Crystal & Space group & Method & Remark & Result & lab value \\
\hline
monoclinic TiAl2O5 & C2/m, no. 12 & HSE06 & - & computed smallest direct band-gap energy E_g,dir 4.75 eV & - \\
orthorhombic TiBeSr2O5 & Imma, no. 74 & HSE06 & - & computed smallest direct band-gap energy E_g,dir 3.26 eV & - \\
monoclinic ZnCu2SiTe2S2 & C2, no. 5 & r2SCANh & - & computed smallest direct band-gap energy E_g,dir 1.77 eV; computed E_g (with SOC) 1.68 eV; mass per unit volume 5.12 g cm⁻³; energy relative to competing phases 45 meV/atom & - \\
Al5Si4C4N5 & P3m1 & HSE06 & - & computed smallest direct band-gap energy E_g,dir 2.24 eV & - \\
PrAlO3 & R-3c & r2SCAN & 4f levels left out & computed smallest direct band-gap energy E_g,dir 4.53 eV & - \\
Rb3W2O8 & P2/c & HSE06 & - & computed smallest direct band-gap energy E_g,dir 2.63 eV & - \\
hexagonal MgSe & P63/mmc, no. 194 & HSE06 & - & computed smallest direct band-gap energy E_g,dir 3.51 eV; computed E_g (with SOC) 2.73 eV & MgSe (zinc blende, F-43m): band gap = 4.05 eV (300 K) \\
weberite-type TaLa3O7 & Cmcm, no. 63 & HSE06 & - & computed smallest direct band-gap energy E_g,dir 5.13 eV; computed E_g (with SOC) 5.00 eV & band gap = 4.6 eV (orthorhombic weberite) \\
monoclinic TiNbO7P & P21, no. 4 & HSE06 & - & computed smallest direct band-gap energy E_g,dir 4.19 eV & - \\
cubic Hg4CaK6Se4 & P-43m, no. 215 & HSE06 & - & computed smallest direct band-gap energy E_g,dir 2.67 eV; computed E_g (with SOC) 2.45 eV & - \\
RbKCuVSe4 & C2/c & HSE06 & - & computed smallest direct band-gap energy E_g,dir 2.15 eV & - \\
NaBe4P3 & Cmcm & HSE06 & - & computed smallest direct band-gap energy E_g,dir 2.01 eV & - \\
monoclinic Ta2Pb2O7 & P2/c, no. 13 & r2SCAN & - & computed smallest direct band-gap energy E_g,dir 2.73 eV & - \\
rhombohedral Ge2O3 & R-3, no. 148 & HSE06 & - & computed smallest direct band-gap energy E_g,dir 4.55 eV; computed E_g (with SOC) 4.55 eV; mass per unit volume 4.31 g cm⁻³; energy relative to competing phases 60 meV/atom & - \\
monoclinic TaAgO3 & C2/c, no. 15 & HSE06 & - & computed smallest direct band-gap energy E_g,dir 3.37 eV; computed E_g (with SOC) 3.34 eV; mass per unit volume 7.58 g cm⁻³; energy relative to competing phases -21 meV/atom & TaAgO3 (perovskite type): density = 9.244 g/cm³ (X-ray cell volume) \\
KInO2 & R-3m & r2SCANh & - & computed smallest direct band-gap energy E_g,dir 3.81 eV; computed E_g (with SOC) 3.68 eV; mass per unit volume 5.38 g cm⁻³ & - \\